Computed values

CdO (cadmium monoxide) in Fm-3m, at 8 GPa by BLYP => density of electronic states g(E) within roughly 0.2 eV on either side of the Fermi level 0.034 states/eV per atom
fcc lanthanum metal, +2% biaxial strain in the (001) plane, other dimensions held by DFT (r2SCAN) => density of electronic states g(E) within roughly 0.2 eV on either side of the Fermi level 1.867 states/eV per atom, average band velocity magnitude at EF 4.154 10⁵ m/s, direction-averaged Drude plasma frequency 5.186 eV, unscreened plasma energy in the basal plane 5.191 eV, ωp ∥ c 5.177 eV, product of resistivity and electron mean free path, averaged over directions 8.397 10⁻¹⁶ Ω m²
RhCu in P3m1 by DFT-PBE => density of electronic states g(E) within roughly 0.2 eV on either side of the Fermi level 1.047 states/eV per atom, average band velocity magnitude at EF 3.405 10⁵ m/s, direction-averaged Drude plasma frequency 5.790 eV, unscreened plasma energy in the basal plane 6.123 eV, ωp ∥ c 5.060 eV, product of resistivity and electron mean free path, averaged over directions 7.197 10⁻¹⁶ Ω m²
hcp elemental magnesium in P63/mmc, +3% biaxial strain in the (10-10) plane by DFT-PBE => density of electronic states g(E) within roughly 0.2 eV on either side of the Fermi level 0.413 states/eV per atom, direction-averaged Drude plasma frequency 7.908 eV, product of resistivity and electron mean free path, averaged over directions 9.631 10⁻¹⁶ Ω m², average in-plane stress (tensile positive) 1.435 GPa
LaRh2Si2 in I4/mmm by DFT-PBE => density of electronic states g(E) within roughly 0.2 eV on either side of the Fermi level 0.540 states/eV per atom
C54 titanium disilicide in Fddd by LAK => density of electronic states g(E) within roughly 0.2 eV on either side of the Fermi level 0.341 states/eV per atom
B2 HfRu by DFT-PBEsol => density of electronic states g(E) within roughly 0.2 eV on either side of the Fermi level 0.216 states/eV per atom, direction-averaged Drude plasma frequency 4.411 eV, product of resistivity and electron mean free path, averaged over directions 20.78 10⁻¹⁶ Ω m²
NbZrN2 in P4/nmm, on the lattice of HfZrN2 by DFT-PBE => density of electronic states g(E) within roughly 0.2 eV on either side of the Fermi level 0.387 states/eV per atom
TiHfSiGe in Cmm2 by rev-vdW-DF2 => density of electronic states g(E) within roughly 0.2 eV on either side of the Fermi level 0.531 states/eV per atom, average band velocity magnitude at EF 3.619 10⁵ m/s
RuCuNb2 in P4/mmm by DFT-PBEsol => density of electronic states g(E) within roughly 0.2 eV on either side of the Fermi level 0.804 states/eV per atom, average band velocity magnitude at EF 3.321 10⁵ m/s, Hill-averaged shear modulus GH 54.15 GPa, Young's modulus E in the Hill approximation 149.6 GPa, elastic stiffness constant C11 272.5 GPa, elastic stiffness constant C12 172.9 GPa
TaNbC2 in P-6m2 by DFT-PBEsol => density of electronic states g(E) within roughly 0.2 eV on either side of the Fermi level 0.812 states/eV per atom, average band velocity magnitude at EF 3.571 10⁵ m/s, Hill-averaged shear modulus GH 125.0 GPa, Young's modulus E in the Hill approximation 329.1 GPa, elastic stiffness constant C11 505.4 GPa, elastic stiffness constant C12 177.0 GPa
full-Heusler LiIrGa2 by DFT (LDA) => density of electronic states g(E) within roughly 0.2 eV on either side of the Fermi level 0.379 states/eV per atom, average band velocity magnitude at EF 8.265 10⁵ m/s, Hill-averaged shear modulus GH 43.57 GPa, Young's modulus E in the Hill approximation 119.2 GPa, elastic stiffness constant C11 167.9 GPa, elastic stiffness constant C12 141.4 GPa
Li2AuGe in F-43m by DFT (LDA) => density of electronic states g(E) within roughly 0.2 eV on either side of the Fermi level 0.249 states/eV per atom, average band velocity magnitude at EF 9.912 10⁵ m/s
SrIr2 in Fd-3m by DFT-PBE => density of electronic states g(E) within roughly 0.2 eV on either side of the Fermi level 1.095 states/eV per atom
hexagonal close-packed elemental lead by WC => density of electronic states g(E) within roughly 0.2 eV on either side of the Fermi level 0.547 states/eV per atom
epsilon-titanium(II) hydride in I4/mmm by DFT-PBEsol => density of electronic states g(E) within roughly 0.2 eV on either side of the Fermi level 0.381 states/eV per atom, Hill-averaged shear modulus GH 25.85 GPa, Young's modulus E in the Hill approximation 73.35 GPa, elastic stiffness constant C11 235.8 GPa, elastic stiffness constant C12 110.9 GPa, elastic stiffness constant C13 126.6 GPa
TiTaNbAl5 in P4/mmm by r²SCAN+SOC => density of electronic states g(E) within roughly 0.2 eV on either side of the Fermi level 0.322 states/eV per atom
Mo2N (dimolybdenum nitride) in P42/mnm by DFT (r2SCAN) => density of electronic states g(E) within roughly 0.2 eV on either side of the Fermi level 0.654 states/eV per atom, direction-averaged Drude plasma frequency 4.185 eV, unscreened plasma energy in the basal plane 3.775 eV, ωp ∥ c 4.903 eV, product of resistivity and electron mean free path, averaged over directions 11.62 10⁻¹⁶ Ω m², in-plane ρλ product 14.17 10⁻¹⁶ Ω m²
AgAl in P213, on the lattice of PdAl by DFT-PBE => density of electronic states g(E) within roughly 0.2 eV on either side of the Fermi level 0.238 states/eV per atom
PtCoO2 in R-3m by DFT-PBEsol (remark: doubtful) => density of electronic states g(E) within roughly 0.2 eV on either side of the Fermi level 0.150 states/eV per atom, average band velocity magnitude at EF 6.780 10⁵ m/s
YAu in Pm-3m, on the lattice of LuAu by RPBE => density of electronic states g(E) within roughly 0.2 eV on either side of the Fermi level 0.599 states/eV per atom, average band velocity magnitude at EF 6.045 10⁵ m/s, direction-averaged Drude plasma frequency 5.296 eV, product of resistivity and electron mean free path, averaged over directions 12.28 10⁻¹⁶ Ω m²
B2 BePd by MS2 => density of electronic states g(E) within roughly 0.2 eV on either side of the Fermi level 0.388 states/eV per atom, average band velocity magnitude at EF 5.971 10⁵ m/s
HfC2 in P6/mmm, on the lattice of HfB2 by DFT-PBEsol => density of electronic states g(E) within roughly 0.2 eV on either side of the Fermi level 0.291 states/eV per atom, average band velocity magnitude at EF 8.243 10⁵ m/s
HfMoC in R3m by DFT (r2SCAN) => density of electronic states g(E) within roughly 0.2 eV on either side of the Fermi level 0.597 states/eV per atom, average band velocity magnitude at EF 3.313 10⁵ m/s